First-principles data

crystal; symmetry; case; observed; theory; remark; calculated electronic band gap [eV]
ordered CdS0.5Se0.5; #186; -; -; r2SCAN; -; 1.17
InAlO3; -; ultrathin sheet, two layers, turned 180°, O over Al; -; optB88-vdW; -; 0.00
NiPd; #129; 2 + 2 superlattice; -; PBEsol; -; 0.00
GeSSe; -; ultrathin sheet, two layers, parallel, S over Se; -; PBEsol+D3; -; 0.00
GaBIn2P4; #115; 1 + 1 superlattice; -; HSE06@PBE; -; 1.14
hexagonal InGaO3; -; -; InGaO3 (β-Ga2O3 type, C2/m): band gap = 3.3 eV (approximate); HSE06@PBE; -; 3.13
ordered In0.5Al0.5Sb; #156; -; -; PBEsol0; -; 1.49
RbKNb2O6; Pma2; 2 + 2 superlattice; -; HSE06@PBE; -; 3.60
ordered In0.5Al0.25Ga0.25N; #6; 1 + 1 superlattice; -; HSE06@PBE; -; 2.01
CrNi3; Pmmn; -; -; r2SCAN; not the ground state; 0.00
cubic strontium difluoride; #225; -; -; GW (G₀W₀@PBE); -; 9.93
AlInGaSb3; P-4m2; 1 + 1 superlattice; -; PBE+D3(BJ); -; 0.00
potassium hexachlorotellurate(IV) (K2TeCl6); #225; -; -; HSE06; -; 3.06
CoNiSi2; #25; -; -; r2SCAN; -; 0.00
BiSbSe3; Cc; -; -; GLLB-SC; -; 1.48
cobalt dibromide (CoBr2); -; ultrathin sheet, two layers, parallel, Br over a deeper Br; -; vdW-DF2; -; 0.52